{"compound": "Al₅N₂As₃", "space_group": "#44", "method": "MACE-MPA-0 (machine-learned potential)", "remark": "doubtful: it relaxed to a cell whose proportions differ from the given one's by over 8%", "bulk modulus [GPa]": 99}
{"compound": "TiNiAl₂", "space_group": "#63", "method": "PBEsol", "bulk modulus [GPa]": 137}
{"compound": "YLuRu4Ge2Si2", "space_group": "Amm2", "method": "PBEsol", "bulk modulus [GPa]": 160}
{"compound": "Bi₂AsPSe₈", "space_group": "#1", "method": "rVV10", "bulk modulus [GPa]": 28}
{"compound": "TaAlB4", "space_group": "P6/mmm", "method": "HSE06", "bulk modulus [GPa]": 240}
{"compound": "RbScGeCl₆", "space_group": "#149", "method": "BLYP", "bulk modulus [GPa]": 13}
{"compound": "Pd₂SeS₃", "space_group": "#164", "method": "rVV10", "bulk modulus [GPa]": 61}
{"compound": "NaGaIn₂Br₆", "space_group": "#148", "method": "PBEsol", "bulk modulus [GPa]": 15}
{"compound": "Cd3Al3Bi3SeS2", "space_group": "Cm", "method": "PBEsol", "bulk modulus [GPa]": 47}
{"compound": "Ca₂ScAg₃", "space_group": "#123", "method": "HSEsol", "bulk modulus [GPa]": 51}
{"compound": "lanthanum sulfofluoride", "space_group": "#187", "method": "PBEsol", "bulk modulus [GPa]": 96}
{"compound": "clinosafflorite (cobalt diarsenide)", "method": "PBEsol", "bulk modulus [GPa]": 150}